First-principles data

Calculations on an orthorhombic (Pca2_1) Hf0.5Zr0.5O2(001) ferroelectric capacitor with W(110) electrodes at zero bias (8 cation planes thick, ordered alloy, bcc W strained to fit the film, abrupt single-domain model, polarization counted from cubic fluorite, with Mo in place of all the outermost cations and 1 O added for each outermost cation at its top interface, at the top electrode) with LDA on r2SCAN+rVV10 geometries (remark: the same calculation in r2SCAN+rVV10 missed its lab check; sensitive to spin; includes any change in the interface's bonding) yield a ΔΦ_B for electrons (P away from electrode − P toward electrode) of 0.02 eV.